Computed values

PBEsol predicts that a neutral As-on-Ga antisite (site 1 of 3) in InGa3Al2As6 [Pm] (48-atom cell, from the pure elements) has a defect formation energy of 1.8 eV.
r2SCAN gives a neutral He interstitial in CaAg5In [I-4m2] (28-atom cell, from the pure elements) a defect formation energy of 1.6 eV.